Computed values

AlCl adsorbed on Al-terminated Ni2Al3(10-11) by optB88-vdW//rev-vdW-DF2 (remark: the same calculation in rev-vdW-DF2 missed its lab check on binding energies) => adsorption free energy in the harmonic approximation at 200 °C and 10 Pa -1.02 eV, adsorption free energy in the harmonic approximation at 300 °C and 10 Pa -0.78 eV, adsorption free energy in the harmonic approximation at 400 °C and 10 Pa -0.55 eV